Zr<sub>3</sub>Ta<sub>2</sub>N<sub>4</sub> in P6<sub>3</sub>/mmc by PBEsol => density 10.42 g/cm³, energy above competing phases 49 meV/atom, states at Fermi level 0.27 per eV per atom
ZrRu2O6 in P63/mcm by r²SCAN => density 6.30 g/cm³, energy above competing phases 159 meV/atom, cohesive energy 5.81 eV/atom
Ti<sub>3</sub>Fe<sub>3</sub>N in Fd-3m by r²SCAN => density 6.26 g/cm³, energy above competing phases 7 meV/atom, cohesive energy 5.42 eV/atom, states at Fermi level 0.47 per eV per atom
Ga<sub>2</sub>TaTe<sub>5</sub> in Amm2 by r2SCAN+rVV10 => density 7.25 g/cm³, energy above competing phases 150 meV/atom, cohesive energy 3.61 eV/atom, states at Fermi level 0.34 per eV per atom
Ni<sub>2</sub>In<sub>2</sub>O<sub>5</sub> in C2/c by r2SCAN+U => density 7.00 g/cm³, energy above competing phases 75 meV/atom
Co<sub>3</sub>Be in P4/mmm by r²SCAN => density 7.80 g/cm³, cohesive energy 4.56 eV/atom, states at Fermi level 0.629 per eV per atom
rock salt BaSe in Fm-3m by r²SCAN => density 4.89 g/cm³, cohesive energy 4.67 eV/atom; vs measured: density = 5.02 g/cm³ (cubic, 298 K), cohesive energy = 800 kJ/mol (heats of formation)
La2GaSi in P21/m by r²SCAN => density 5.78 g/cm³, energy above competing phases -16 meV/atom, cohesive energy 4.63 eV/atom, states at Fermi level 0.46 per eV per atom
MgSc<sub>3</sub>GeN<sub>5</sub> in P-1 by r²SCAN => density 4.51 g/cm³, energy above competing phases 199 meV/atom, cohesive energy 5.56 eV/atom
W<sub>2</sub>MnB<sub>4</sub> in Immm by r²SCAN => density 11.65 g/cm³, energy above competing phases 106 meV/atom, cohesive energy 6.57 eV/atom, states at Fermi level 0.32 per eV per atom
NiSi<sub>3</sub> in R-3m by r²SCAN => density 3.98 g/cm³, energy above competing phases 11 meV/atom, cohesive energy 4.92 eV/atom, states at Fermi level 0.19 per eV per atom
TbMn<sub>2</sub>Al<sub>2</sub>C in P4/mmm by r²SCAN => density 6.08 g/cm³, states at Fermi level 0.354 per eV per atom
CrSbO<sub>3</sub> in R-3 by r2SCAN+U+rVV10 => density 5.08 g/cm³
Cu<sub>5</sub>InSe<sub>4</sub> in P1 by r2SCAN+rVV10 => density 6.35 g/cm³, energy above competing phases 52 meV/atom, cohesive energy 3.67 eV/atom
Sr3Nb2CS4 in P2/m by r²SCAN => density 4.29 g/cm³, energy above competing phases 72 meV/atom, cohesive energy 5.56 eV/atom, states at Fermi level 0.16 per eV per atom
BaLa<sub>3</sub>Mn<sub>4</sub>O<sub>12</sub> in I4/mmm by r²SCAN => density 6.76 g/cm³, energy above competing phases 10 meV/atom, cohesive energy 5.94 eV/atom, states at Fermi level 0.08 per eV per atom
Hf<sub>3</sub>MoN<sub>6</sub> in Cmc2<sub>1</sub> by r²SCAN => density 9.79 g/cm³, energy above competing phases 50 meV/atom, cohesive energy 6.74 eV/atom
ZnSc<sub>2</sub>CrO<sub>6</sub> in Ibca by r2SCAN+U => density 4.58 g/cm³, energy above competing phases 104 meV/atom
Mo<sub>4</sub>C in P2<sub>1</sub> by r²SCAN => density 9.49 g/cm³, cohesive energy 6.00 eV/atom, states at Fermi level 0.614 per eV per atom
Zr<sub>2</sub>I<sub>3</sub>Br in Pmn2<sub>1</sub> by r2SCAN+rVV10 => density 5.78 g/cm³, energy above competing phases 13 meV/atom, cohesive energy 4.12 eV/atom
LaAuRuO4 in Pmc21 by r2SCAN+U => density 8.11 g/cm³, energy above competing phases 80 meV/atom
W2FePd in Cmme by r²SCAN => density 14.85 g/cm³, energy above competing phases 118 meV/atom, cohesive energy 6.12 eV/atom, states at Fermi level 0.59 per eV per atom
Li<sub>2</sub>Co<sub>2</sub>Rh<sub>2</sub>Ga<sub>5</sub> in Pmmn by r²SCAN => density 7.96 g/cm³, energy above competing phases 7 meV/atom, cohesive energy 3.87 eV/atom, states at Fermi level 0.35 per eV per atom
Ta<sub>2</sub>ON<sub>2</sub> in P2/m by r²SCAN => density 11.70 g/cm³, energy above competing phases 79 meV/atom, cohesive energy 7.44 eV/atom, states at Fermi level 0.11 per eV per atom